DFT results

[GAM] YTi2TaO8 (I-4m2): direction-averaged hole mass mh (harmonic mean) = 4.568 m_e
[r2SCAN meta-GGA] CdZn2S3 (I-4m2), (001) plane strained biaxially by +0.75%: direction-averaged hole mass mh (harmonic mean) = 0.409 m_e, total energy per atom referenced to zero strain = 0.490 meV per atom, average in-plane normal stress (+ tensile, − compressive) = 0.567 GPa
[r²SCAN+D3(BJ)-ATM] Cs6OTe2 (Fm-3m): direction-averaged hole mass mh (harmonic mean) = 0.642 m_e
[GGA-PBEsol] NaLi2VS2Se2 (Cmm2) (remark: doubtful): direction-averaged hole mass mh (harmonic mean) = 2.765 m_e
[r2SCAN meta-GGA] InAlBAs3 (Cm): direction-averaged hole mass mh (harmonic mean) = 0.165 m_e, Voigt–Reuss–Hill shear modulus = 49.69 GPa, isotropic Young's modulus in the Voigt–Reuss–Hill (VRH) scheme = 123.7 GPa, Poisson's ratio (Voigt–Reuss–Hill average) = 0.244, calculated Vickers hardness (empirical relation) = 7.503 GPa
[optB88-vdW] Sn3Ge3S2Se2Te2 (Cm): direction-averaged hole mass mh (harmonic mean) = 0.214 m_e
[rVV10] ZnAu2F8 (C2/m) (remark: doubtful): direction-averaged hole mass mh (harmonic mean) = 3.393 m_e
[r2SCAN meta-GGA] CsCaAt3 (P6_3/mmc): direction-averaged hole mass mh (harmonic mean) = 0.891 m_e
[GGA-PBEsol] Ga5PAs4 (I-4m2): direction-averaged hole mass mh (harmonic mean) = 0.098 m_e, Voigt–Reuss–Hill shear modulus = 45.04 GPa, isotropic Young's modulus in the Voigt–Reuss–Hill (VRH) scheme = 111.9 GPa, stiffness matrix element C11 = 140.3 GPa, stiffness matrix element C12 = 25.09 GPa
[GGA-PBEsol] Ag2SiS3 (Cc) (remark: doubtful): direction-averaged hole mass mh (harmonic mean) = 0.766 m_e
[GGA-PBEsol] Rb2Li2Cd2SeS3 (C2): direction-averaged hole mass mh (harmonic mean) = 0.631 m_e, Voigt–Reuss–Hill shear modulus = 13.63 GPa, isotropic Young's modulus in the Voigt–Reuss–Hill (VRH) scheme = 34.87 GPa, frequency of the highest optical mode at Γ in the computed cell = 361.4 cm⁻¹, energy of mixing ΔE_mix (reference states: RbLiCdS2 and RbLiCdSe2, both in space group I-4m2) = 2.575 meV per atom, Poisson's ratio (Voigt–Reuss–Hill average) = 0.279
[GGA-PBEsol] SrCa3S4 (P4/mmm): direction-averaged hole mass mh (harmonic mean) = 0.475 m_e, Voigt–Reuss–Hill shear modulus = 39.36 GPa, isotropic Young's modulus in the Voigt–Reuss–Hill (VRH) scheme = 96.59 GPa, stiffness matrix element C11 = 108.3 GPa, stiffness matrix element C12 = 46.68 GPa